DFT results

* WMo2ReS8 (Cm, #8): MACE-MPA-0 (machine-learned potential) (remark: doubtful: it includes the strain energy of another functional's geometry) ΔHf -0.74 eV/atom
* Zn5Se2Te3 (Imm2, #44): r2SCAN ΔHf -0.66 eV/atom
* YRu4As2P10 (P1, #1): SevenNet-l3i5 (machine-learned potential) ΔHf -0.64 eV/atom
* NaLi5Te2F2 (I4/mmm): HSE06 ΔHf -1.82 eV/atom
* SrReO3 (C2/m, #12): r2SCAN ΔHf -2.38 eV/atom
* Pt5NiGe4 (Amm2): MACE-MPA-0 (machine-learned potential) ΔHf -0.42 eV/atom
* Cd5S2Se2Te (Cm): r2SCAN ΔHf -0.73 eV/atom
* Ba2Au3Ge (Pmm2): TM ΔHf -0.56 eV/atom
* Ba3SrLa4N4Se4 (P1): PBEsol ΔHf -1.60 eV/atom
* uranium oxysulfide (P4/nmm, #129): MACE-MPA-0 (machine-learned potential) ΔHf -2.47 eV/atom
* YInBi2 (P4/mmm, #123): r2SCAN ΔHf -0.48 eV/atom
* Ca2Ni (Pnma, #62): HSE06 (remark: doubtful: it includes the strain energy of another functional's geometry) ΔHf -0.07 eV/atom
* Cd5Se3Te2 (R3m, #160): PET-MAD-S 1.6 (machine-learned potential) ΔHf -0.67 eV/atom
* SrSb2O6 (C2/m): r2SCAN ΔHf -2.01 eV/atom
* Ca3Mg2Ag (P4/mmm): r²SCAN+D3(BJ) ΔHf -0.13 eV/atom
* cadmium sulfide (P4_2/mnm, #136): PET-MAD-S 1.6 (machine-learned potential) ΔHf -0.79 eV/atom; vs experiment: CdS (ZnS type): formation enthalpy = -162 kJ/mol
* Ag8In (I4/mmm, #139): r2SCAN ΔHf -0.02 eV/atom
* NbPtCu (P-6m2, #187): r²SCAN+SOC (remark: doubtful: it includes the strain energy of another functional's geometry) ΔHf -0.43 eV/atom
* Pb5SnTe6 (C2/m, #12): BEEF-vdW (remark: doubtful: it includes the strain energy of another functional's geometry) ΔHf -0.40 eV/atom
* Y5PdCu4 (P4/mmm, #123): PET-OMat-S (machine-learned potential) ΔHf -0.38 eV/atom
* Cs2InBiI6 (R-3): PBEsol+D3 (remark: doubtful: it includes the strain energy of another functional's geometry) ΔHf -1.23 eV/atom
* Fe2Co3 (R-3m): PBEsol (remark: not the ground state) ΔHf 0.07 eV/atom
* CaMg2Cu2 (Cmc2_1, #36): PET-OMAD-S (machine-learned potential) ΔHf -0.08 eV/atom
* RbLi2InCl6 (R-3, #148): r²SCAN+rVV10 ΔHf -1.91 eV/atom